First-principles data

1. Al$_{2}$Cu$_{4}$Mg$_{3}$ (space group C2/m): r2SCAN meta-GGA reflectance at a wavelength of 450 nm 55 %, reflectance at a wavelength of 550 nm 68 %, reflectance at a wavelength of 633 nm 79 %, reflectance at a wavelength of 650 nm 80 %
2. Sr4PtCu3 (space group Pmm2): r2SCAN meta-GGA maximum ρλ over the transport axes 46.5 ×10⁻¹⁶ Ω m²
3. YAgO3 (space group Pbcm): r2SCAN meta-GGA shear modulus G 46.7 GPa, Young's modulus E 124 GPa, Poisson's coefficient ν 0.33, density 6.16 g/cm^3, bulk modulus under hydrostatic loading 114 GPa, universal anisotropy 2.4
4. Pd$_{2}$ScSr (space group P4/mmm): r2SCAN meta-GGA ħω_p 4.99 eV, square root of the mean-square Fermi velocity 5.92 ×10⁵ m/s, electrical resistivity times electron MFP 12.7 ×10⁻¹⁶ Ω m², minimum unscreened plasma frequency 4.91 eV, largest principal value of ω$_{p}$ 5.02 eV, product of resistivity and electron mean free path along the most favourable axis 12.4 ×10⁻¹⁶ Ω m²
5. Ga$_{2}$Cu$_{2}$Ba (space group I4/mmm): r2SCAN meta-GGA calculated band-gap energy 0.00 eV
6. AgTaO3 (space group R3c): r2SCAN meta-GGA energy separation ΔE to the next valence band 0.00 eV
7. Hg$_{3}$AsSe$_{4}$Br (space group P6$_{3}$mc): r2SCAN+rVV10 in-plane (ab) electron effective mass 0.19 m_e, effective mass of electrons along the crystallographic c axis 0.42 m_e
8. BiGa$_{5}$Zn (space group P4/mmm): r2SCAN meta-GGA imaginary part of the interband dielectric function at 3 eV 8.7, imaginary part of the interband dielectric function at 5 eV 2.5
9. Fr2Cd2Te3 (space group C2/m): r2SCAN+rVV10 shifted to the HSE06 gap n$_{b}$(589 nm) 2.56, principal index of refraction at λ = 589 nm with vibration direction 24° from c 2.66, 589 nm refractive index along an indicatrix axis inclined at 64° to a 2.90
10. Ga$_{2}$PdMg$_{6}$ (space group P$\bar{6}$2m): r2SCAN meta-GGA real relative permittivity (n² − k²) at 633 nm -26, optical dielectric constant (imaginary part, 633 nm) 25
11. BiAgO$_{2}$ (space group P2$_{1}$/m): r2SCAN+rVV10 shifted to the HSE06 gap long-wavelength refractive index 2.42, electronic contribution to the dielectric constant 5.88, index of refraction at 589 nm 2.56, optical birefringence (λ → ∞) 0.136, birefringence (λ = 589 nm) 0.168, Abbe no. 13
12. Pd2Te3Se (space group C2/m): r2SCAN+rVV10 Se 4p orbital occupancy per atom 4.3, mean energy of the filled selenium 4p states measured from the Fermi level -3.45 eV
13. NiZnBaF$_{7}$ (space group P2$_{1}$/c): r2SCAN+U average Bader charge of Ba 1.77 e, average Bader charge of Zn 1.53 e, average Bader charge of Ni 1.74 e, average Bader charge of F -0.72 e
14. NbP3O9 (space group Cc): r2SCAN meta-GGA average electron effective mass 13.00 m_e
15. Ti3CN2 (space group Immm): r2SCAN meta-GGA mean Bader atomic volume of titanium 7.7 Å^3, mean Bader atomic volume of carbon 12.2 Å^3, mean Bader atomic volume of nitrogen 11.4 Å^3
16. Ir$_{7}$Ce$_{2}$ (space group R$\bar{3}$m): r2SCAN meta-GGA formation enthalpy -0.58 eV/atom
17. Al$_{2}$AgTe$_{3}$Br (space group Cm): r2SCAN+rVV10 closest Al–Br contact distance 2.32 Å, closest Al–Te contact distance 2.60 Å, closest Ag–Te contact distance 2.70 Å
18. Ga$_{2}$Ni$_{2}$La (space group I4/mmm): r2SCAN meta-GGA volume-specific absorption cross-section σ$_{abs}$/V of a small sphere in H₂O (400–700 nm) 20 μm²/μm³, volume-specific absorption cross-section σ$_{abs}$/V of a small sphere in H₂O (700–1350 nm) 5.6 μm²/μm³
19. Au$_{11}$Mg (space group Cmmm): r2SCAN meta-GGA imaginary part of the interband dielectric function at 0.5 eV 105, imaginary part of the interband dielectric function at 0.75 eV 28, imaginary part of the interband dielectric function at 1 eV 13, imaginary part of the interband dielectric function at 1.25 eV 7.3, imaginary part of the interband dielectric function at 1.5 eV 4.6, imaginary part of the interband dielectric function at 2 eV 2.4
20. NiGdP (space group P6$_{3}$/mmc): r2SCAN meta-GGA reflectance at a wavelength of 450 nm 36 %, reflectance at a wavelength of 550 nm 37 %, reflectance at a wavelength of 633 nm 42 %, reflectance at a wavelength of 650 nm 43 %
21. ZnY$_{3}$Te$_{2}$ (space group Immm): r2SCAN+rVV10 average Bader charge of Y 1.62 e, average Bader charge of Zn -1.86 e, average Bader charge of Te -1.50 e
22. RhBr$_{3}$ (space group C2/m): r2SCAN+rVV10 shifted to the HSE06 gap calculated absorption threshold measured from the band-gap energy 0.20 eV, direct absorption edge (α = 10 μm⁻¹) 2.88 eV, α$_{dir}$(589 nm) 0.00 per μm, limiting efficiency of a 0.5-micrometre-thick solar cell based on the direct absorption spectrum 8.0 %
23. IrRuY$_{4}$ (space group C2/c): r2SCAN meta-GGA average Bader charge of Y 1.34 e, average Bader charge of Ru -2.33 e, average Bader charge of Ir -3.03 e
24. Ca$_{2}$Si (space group Fm$\bar{3}$m): HSE06 hybrid DFT calculated direct band gap 1.06 eV, calculated fundamental gap including spin–orbit effects 1.02 eV; vs experimental value: Ca2Si (Pnma): band gap 0.9 eV (298 K), band gap 0.9 eV (298 K, from conductivity slope or optical absorption edge, not stated which)